First-principles data

1. Al(CH3)ClI on Al/Cu-terminated θ-CuAl2(101): rev-vdW-DF2 Al-Cl bond length of the adsorbed species 2.43 Å, Al-I bond length of the adsorbed species 2.72 Å